At the HSE06 level, orthoferrite SmFeO3 (Pnma) (remark: 4f moments left out) shows a largest site-resolved magnetic moment of 3.98 μB, a magnetization of 0.00 T and an energy of the lowest non-ferromagnetic order relative to the ferromagnetic state of -198 meV per magnetic atom. In the lab, it shows a saturation magnetisation of 0.0084 T (orthoferrite, weak net moment).